SrTiO₃ glass, reaction Ti-O + NH3 → Ti-NH2 + H-O of one molecule with one Ti-O bond, for cleavage of one typical 1.78 Å bond between the Ti under attack (bound to 4 O) and the departing O (bound to 1 Ti and 3 Sr, at 99°, 108° and 133° to that bond) | r2SCAN+rVV10 (remark: a learned potential made the glass; other bonds change too) | ZPE correction to the energy of the unreacted molecule next to the bond (relative to the free gas and bare glass) 0.14 eV
phosphosilicate glass (PSG) with P:Si = 1:8 (Si₃₂P₄O₇₄ model), reaction Si-O + H2S → Si-SH + H-O of one molecule with one Si-O bond, single typical site: bond length 1.62 Å, Si under attack with 4 O neighbors, departing O with 2 Si neighbors and a bond angle of 141° | r2SCAN+rVV10 (remark: the glass is a bond-switching model) | ZPE correction to the energy of the unreacted molecule next to the bond (relative to the free gas and bare glass) 0.13 eV
hydrogenated amorphous silicon carbide (SiC:H) with 42% H (modelled as Si40C44H60), reaction Si-Si + CH3OH → Si-OCH3 + H-Si of one molecule with one Si-Si bond, at one 2.4 Å bond picked for a low transition state and for a low product, with the attacked Si bonded to 3 C and 1 Si, and the leaving Si to 3 C and 1 Si at angles of 96°, 101° and 118° to the bond | r2SCAN+rVV10 (remark: the glass is a bond-switching model) | ZPE correction to the energy of the unreacted molecule next to the bond (relative to the free gas and bare glass) 0.04 eV | ZPE correction to the TS energy (relative to the gas-phase molecule and the empty glass) -0.11 eV | change in zero-point energy on reaction (from the free molecule and the empty glass) 0.04 eV
As₂Se₃ glass, reaction As-Se + H2 → As-H + H-Se of one molecule with one As-Se bond, a single 2.52 Å bond, picked for its low product energy, between the attacked As (bound to 3 Se) and the leaving Se (bound to 2 As, bond angle 87°) | r2SCAN+rVV10 (remark: a learned potential made the glass) | ZPE correction to the energy of the unreacted molecule next to the bond (relative to the free gas and bare glass) 0.07 eV | ZPE correction to the TS energy (relative to the gas-phase molecule and the empty glass) 0.02 eV | change in zero-point energy on reaction (from the free molecule and the empty glass) 0.13 eV
borophosphosilicate glass (Si₂₈B₆P₄O₇₅, B:P:Si = 3:2:14), reaction P-O + CH3OH → P-OCH3 + H-O of one molecule with one P-O bond, one representative 1.57 Å P–O bond in a 123° P–O–Si linkage, with 4 O ligands on the attacked P and 1 P and 1 Si on the leaving O | r2SCAN+rVV10 (remark: the glass is a bond-switching model) | ZPE correction to the energy of the unreacted molecule next to the bond (relative to the free gas and bare glass) 0.08 eV | ZPE correction to the TS energy (relative to the gas-phase molecule and the empty glass) -0.01 eV | change in zero-point energy on reaction (from the free molecule and the empty glass) 0.08 eV